Calculated properties

formula, space group, system, method, remark, total magnetic moment per atom [μB per atom]
Ba6Ni5O15, R32, -, HSE, -, 0.08
Ba2IrCuO6, I4/m, -, HSE03, doubtful, 0.20
copper chromate (CuCrO4), Cmcm, -0.8% uniaxial strain along [100], GGA-PBEsol, -, 0.17
ordered CrSCl0.5I0.5, Pmm2, -, rev-vdW-DF2, -, 1.00
FeMnPtAu5, Pmm2, -, SOGGA, -, 0.88
NiPd2Fe, P4/mmm, -, GGA-PBEsol, -, 1.13
ScFe2Ga4, I4/mmm, at 8 GPa, MS1, -, 0.51
Rb2NiBr5, I4mm, -, PBE0-1/3, -, 0.12
CdFeRh4Al2, P4/mmm, -, r²SCAN, -, 0.57
BaLaFeAsO6, Cm, -, r²SCAN, -, 0.40
CoRuAl, P3m1, -, PBEsol+SOC, -, 0.47
Ta2VSnSe8, P3m1, -, r2SCAN+rVV10, -, 0.10